Cu8Fe2O5(PO4)4 (space group C2) was studied in HSE06, where its electronic dielectric constant equals 3.59, its real part of the refractive index equals 1.89, its linear birefringence equals 0.035, its below-bandgap Fresnel reflectance equals 0.096 and its electronic polarisability equals 45.9 Å³ per formula unit.

LaAl₄ (space group I4/mmm, no. 139) was studied in r2SCAN, where its bulk resistivity at room temperature equals 24.0 μΩ·cm.

Ba₄InTaO₈ (space group Cmmm, no. 65) was studied in r2SCAN, where its u_rms(Ta) along a at 298 K equals 0.056 angstrom, its square root of the b-axis mean-square displacement of Ta at 298 K equals 0.067 angstrom, its r.m.s. amplitude of thermal vibration of Ta along the c-axis at T = 298 K equals 0.057 angstrom, its u_rms(O) along a at 298 K equals 0.103 angstrom, its square root of the b-axis mean-square displacement of O at 298 K equals 0.094 angstrom and its r.m.s. amplitude of thermal vibration of O along the c-axis at T = 298 K equals 0.105 angstrom.

Yb₂RuH₆ (space group Fm3̄m, no. 225) was studied in r2SCAN (remark: without LO-TO splitting), where its maximum zone-center phonon frequency (no LO-TO splitting) equals 1777 cm^-1.